## Ag4Au5Sn [P4/mmm]
r2SCAN results
real part of the dielectric function at 633 nm: -18
imaginary relative permittivity (2nk) at 633 nm: 11

## α-FeSO₄ [Cmcm, orthorhombic]
r2SCAN+U results
average Bader charge of Fe: 1.59 e
average Bader charge of S: 4.11 e
average Bader charge of O: -1.43 e

## CaSc₂Cu₃ [P4/mmm, tetragonal]
r2SCAN results
remark: metallic, and in good metals electrons carry most of the heat
K/G: 2.23
v_l: 4.87 km/s
shear wave velocity: 2.58 km/s
average elastic wave velocity v_m: 2.89 km/s
Debye temperature (Θ_D): 325 K
minimum lattice thermal conductivity: 0.80 W/m-K

## CsMn₅S₈ [P1, triclinic]
HSE06 results
calculated electronic band gap: 0.99 eV